In₉Co₂Sr [P6/mmm] | DFT-r2SCAN | electrons per atom (filled shells, Co 3d): 8.0 | band centre from the Fermi level (filled shells, Co 3d): -1.56 eV | electrons per atom (filled shells, In 5s): 1.1 | band centre from the Fermi level (filled shells, In 5s): -5.70 eV | electrons per atom (filled shells, In 5p): 2.1 | band centre from the Fermi level (filled shells, In 5p): -3.53 eV